formula	symmetry	theory	result
Br4 Mg1 Na1 Tl1	#11	r2SCAN+rVV10	formation enthalpy -1.5 eV atom⁻¹
La1 Sb3 V1	#57	r2SCAN+rVV10	zz component of the La electric-field-gradient tensor in its principal axis system 4.00 ×10²¹ V/m²; La quadrupolar asymmetry parameter η_Q 0.53; abs(C_Q) for La 19.9 MHz; frequency of the uppermost La NQR line 4.15 MHz; zz component of the V electric-field-gradient tensor in its principal axis system -0.88 ×10²¹ V/m²; V quadrupolar asymmetry parameter η_Q 0.86